First-principles data

1. Cd5ZnS6 (P3m1), -0.5% biaxial strain in the (0001) plane: Stillinger-Weber (force field) E(ε) − E(0) 0.526 meV atom⁻¹, half-trace of the in-plane stress tensor (compression negative) -0.725 GPa
2. ferruccite (NaBF4) (Cmcm), +3.6% shear deformation between [010] and [001]: DFT (LDA) E(ε) − E(0) 0.862 meV atom⁻¹, σ_shear 0.737 GPa
3. KRbSn2O3 (R-3m), ε_biax = +1.6% in the (0001) plane, all other strains zero: DFT (LDA) E(ε) − E(0) 3.244 meV atom⁻¹, half-trace of the in-plane stress tensor (compression negative) 1.740 GPa
4. Ga2AsSb (P3m1), ε_biax = +3% in the (0001) plane, all other strains zero: PET-OMAD-S (machine-learned potential) E(ε) − E(0) 17.69 meV atom⁻¹, half-trace of the in-plane stress tensor (compression negative) 3.484 GPa
5. rhombohedral Al4C3 (R-3m), uniaxial strain ∥ [0001]: +2%, transverse dimensions constant: PET-OMAD-S (machine-learned potential) E(ε) − E(0) 4.832 meV atom⁻¹, longitudinal stress in uniaxial tension (+) or compression (−) 6.592 GPa
6. Li2NbBiO6 (R-3), +4.5% (0001) biaxial strain: SevenNet-0 (machine-learned potential) E(ε) − E(0) 20.05 meV atom⁻¹, half-trace of the in-plane stress tensor (compression negative) 5.446 GPa
7. Hg5Zn3S7Se (P3m1), -1.5% (11-20) biaxial strain: Stillinger-Weber (force field) E(ε) − E(0) 3.895 meV atom⁻¹, half-trace of the in-plane stress tensor (compression negative) -1.796 GPa
8. ZrO2 (P4_2/nmc), ε_biax = +1.5% in the (110) plane, all other strains zero: rigid-ion Morse (force field) (remark: doubtful) E(ε) − E(0) 11.70 meV atom⁻¹, half-trace of the in-plane stress tensor (compression negative) 10.96 GPa
9. Ga3PAs2 (Cm), +2.4% [001] uniaxial strain: GFN1-xTB (tight binding) E(ε) − E(0) 3.129 meV atom⁻¹, longitudinal stress in uniaxial tension (+) or compression (−) 1.804 GPa
10. BaSrZrTiO6 (Pmmm), -2.4% uniaxial strain along [010]: DFT-PBE E(ε) − E(0) 6.373 meV atom⁻¹, longitudinal stress in uniaxial tension (+) or compression (−) -6.044 GPa
11. MgAl (R-3m), -3% uniaxial strain along [1-100]: MEAM (force field) E(ε) − E(0) 3.269 meV atom⁻¹, longitudinal stress in uniaxial tension (+) or compression (−) -1.773 GPa
12. HgO (P3221), +0.75% uniaxial strain along [1-100]: PBE+D3 E(ε) − E(0) 0.183 meV atom⁻¹, longitudinal stress in uniaxial tension (+) or compression (−) 0.485 GPa
13. Ni4GeSi3 (R3), -0.75% (10-10) biaxial strain: PET-OMat-S (machine-learned potential) E(ε) − E(0) 0.682 meV atom⁻¹, half-trace of the in-plane stress tensor (compression negative) -1.312 GPa
14. SnS2 (I4/m), -1.5% [001] uniaxial strain: SevenNet-0 (machine-learned potential) E(ε) − E(0) 0.882 meV atom⁻¹, longitudinal stress in uniaxial tension (+) or compression (−) -0.639 GPa
15. TiTaWVC2 (Pm), +1.5% [100] uniaxial strain: MACE-MPA-0 (machine-learned potential) E(ε) − E(0) 2.491 meV atom⁻¹, longitudinal stress in uniaxial tension (+) or compression (−) 4.268 GPa
16. YLuSi2O7 (C2/m), -0.5% (100) biaxial strain: PET-OMat-S (machine-learned potential) E(ε) − E(0) 0.431 meV atom⁻¹, half-trace of the in-plane stress tensor (compression negative) -1.057 GPa
17. ScInN2 (R-3m), +0.5% (0001) biaxial strain: DFT-PBE E(ε) − E(0) 0.697 meV atom⁻¹, half-trace of the in-plane stress tensor (compression negative) 2.020 GPa
18. HfTi2Se6, nanosheet, +2.4% in-plane uniaxial strain perpendicular to the shortest lattice vector, other dimensions fixed: DFT-PBEsol E(ε) − E(0) 3.979 meV atom⁻¹, uniaxial stress (tension positive) 1.615 N/m
19. MgAl2SnO6 (P-3m1), ε_biax = -3% in the (0001) plane, all other strains zero: PBE+D3(BJ) E(ε) − E(0) 27.40 meV atom⁻¹, half-trace of the in-plane stress tensor (compression negative) -13.40 GPa
20. Ga2AlAs3 (P3m1), +1.5% (0001) biaxial strain: DFT-PBEsol E(ε) − E(0) 4.891 meV atom⁻¹, half-trace of the in-plane stress tensor (compression negative) 2.263 GPa
21. Zr3Ge3N8 (Imm2), +2% uniaxial strain along [001], other dimensions held: DFT-PBE E(ε) − E(0) 3.120 meV atom⁻¹, longitudinal stress in uniaxial tension (+) or compression (−) 4.239 GPa
22. Ce2SnSiO8 (I-4m2), -2% (110) biaxial strain: SevenNet-0 (machine-learned potential) E(ε) − E(0) 6.332 meV atom⁻¹, half-trace of the in-plane stress tensor (compression negative) -3.563 GPa
23. WMoS4 (P-6m2), +1% (0001) biaxial strain: DFT (LDA) E(ε) − E(0) 2.975 meV atom⁻¹, half-trace of the in-plane stress tensor (compression negative) 2.992 GPa
24. In5As3Sb2 (I-4m2), ε_biax = -2.4% in the (001) plane, all other strains zero: DFT-PBEsol E(ε) − E(0) 13.03 meV atom⁻¹, half-trace of the in-plane stress tensor (compression negative) -2.974 GPa
25. Al2AsSb (P3m1), -2% biaxial strain in the (0001) plane: PET-OMat-S (machine-learned potential) E(ε) − E(0) 8.729 meV atom⁻¹, half-trace of the in-plane stress tensor (compression negative) -2.621 GPa
26. L10 FeNi (P4/mmm), -3% [110] uniaxial strain: PET-OMat-S (machine-learned potential) E(ε) − E(0) 3.299 meV atom⁻¹, longitudinal stress in uniaxial tension (+) or compression (−) -3.053 GPa
27. Sr2CaO3 (P-3m1), ε_biax = +2.4% in the (0001) plane, all other strains zero: revPBE+D3 E(ε) − E(0) 12.11 meV atom⁻¹, half-trace of the in-plane stress tensor (compression negative) 4.726 GPa
28. Ta3VO10 (Pm), -1% [010] uniaxial strain: DFT-PBE E(ε) − E(0) 1.045 meV atom⁻¹, longitudinal stress in uniaxial tension (+) or compression (−) -2.216 GPa
29. Sb2SeTe2 (C2/m), +1% (001) biaxial strain: PET-OMAD-S+D3(BJ) (machine-learned potential) E(ε) − E(0) 0.696 meV atom⁻¹, half-trace of the in-plane stress tensor (compression negative) 0.389 GPa
30. WTiMoS6, nanosheet, in-plane uniaxial ε = -1%, ⊥ shortest lattice translation: CHGNet 0.3.0 (machine-learned potential) E(ε) − E(0) 0.595 meV atom⁻¹, uniaxial stress (tension positive) -0.656 N/m
31. Hg5S3SeTe (R3m), -1.5% (0001) biaxial strain: PBE+D3 E(ε) − E(0) 3.003 meV atom⁻¹, half-trace of the in-plane stress tensor (compression negative) -1.115 GPa
32. Ta3Ge2Si4 (C2), -2% [100] uniaxial strain: PET-OMat-S (machine-learned potential) E(ε) − E(0) 5.489 meV atom⁻¹, longitudinal stress in uniaxial tension (+) or compression (−) -5.961 GPa